{"formula": "dititanium nitride", "sg": "Pmmn, no. 59", "case": "fixed Mo2N cell", "xc": "HSE06 hybrid DFT", "calculated band gap [eV]": 0.00}